| formula | space group | case | theory | remark | result |
|---|---|---|---|---|---|
| SnGe<sub>4</sub>Si<sub>7</sub> | #8 | under uniaxial strain of +2.25% in the [010] direction, other dimensions fixed | mBJ | - | hole conductivity effective mass (directional harmonic mean) 0.197 m_0 |
| ordered PbZr<sub>0.5</sub>Hf<sub>0.5</sub>O<sub>3</sub> | #123 | - | r2SCAN meta-GGA | doubtful | hole conductivity effective mass (directional harmonic mean) 1.652 m_0 |
| barium titanium tin oxide Ba<sub>2</sub>TiSnO<sub>6</sub> | #123 | - | r2SCAN meta-GGA | doubtful | hole conductivity effective mass (directional harmonic mean) 1.457 m_0 |
| PbFCl-type zirconium oxysulfide | - | uniaxial strain ε = +3% along [110] | PW91 | - | hole conductivity effective mass (directional harmonic mean) 0.501 m_0 |
| calcium lead zirconium oxide CaPb<sub>2</sub>Zr<sub>3</sub>O<sub>9</sub> | #38 | - | DFT (PBEsol) | - | hole conductivity effective mass (directional harmonic mean) 1.642 m_0 |
| cubic strontium titanate | - | under uniaxial strain of +2.4% in the [110] direction, other dimensions fixed | DFT (PBE) | - | hole conductivity effective mass (directional harmonic mean) 1.273 m_0; elastic strain energy 6.414 meV per atom; uniaxial normal stress (compression negative) 7.117 GPa |
| Lu<sub>2</sub>Ge<sub>2</sub>O<sub>5</sub> | #164 | - | DFT (PBEsol) | - | hole conductivity effective mass (directional harmonic mean) 1.540 m_0 |
| Zr<sub>3</sub>GeO<sub>8</sub> | #47 | uniaxial strain ε = +1% along [010] | r2SCAN meta-GGA | - | hole conductivity effective mass (directional harmonic mean) 2.128 m_0; elastic strain energy 1.221 meV per atom; uniaxial normal stress (compression negative) 3.537 GPa |
| lead zinc selenide Pb<sub>4</sub>ZnSe<sub>5</sub> | #139 | - | DFT (PBEsol) | doubtful: the gap is so narrow that the bands may be inverted | hole conductivity effective mass (directional harmonic mean) 0.316 m_0 |
| ordered Mg<sub>0.5</sub>Zn<sub>0.5</sub>GeO<sub>3</sub> | #146 | - | DFT (PBEsol) | - | hole conductivity effective mass (directional harmonic mean) 2.232 m_0 |
| strontium titanium tin oxide Sr<sub>2</sub>TiSnO<sub>6</sub> | #87 | - | mBJ | doubtful | hole conductivity effective mass (directional harmonic mean) 1.950 m_0 |
| CsNaMgSe2 | P-4m2 | - | DFT (PBEsol) | - | hole conductivity effective mass (directional harmonic mean) 1.236 m_0 |
| W4SeTe7 | Pm | - | rev-vdW-DF2 | doubtful | hole conductivity effective mass (directional harmonic mean) 1.453 m_0 |
| gallium aluminum phosphide Ga<sub>2</sub>AlP<sub>3</sub> | #21 | ε<sub>biax</sub> = +1.5% in the (010) plane | DFT (PBE) | - | hole conductivity effective mass (directional harmonic mean) 0.251 m_0; elastic strain energy 3.562 meV per atom; average in-plane stress (σ<sub>xx</sub> + σ<sub>yy</sub>)/2 (tensile > 0) 1.868 GPa |
| Cs<sub>2</sub>TeCl<sub>3</sub>Br<sub>3</sub> | #160 | - | DFT (PBE) | - | hole conductivity effective mass (directional harmonic mean) 1.741 m_0 |
| magnesium gallium aluminum oxide MgGaAlO<sub>4</sub> | #74 | uniaxial strain ε = -0.8% along [100] | DFT (PBEsol) | - | hole conductivity effective mass (directional harmonic mean) 1.642 m_0; elastic strain energy 0.582 meV per atom; uniaxial normal stress (compression negative) -2.053 GPa |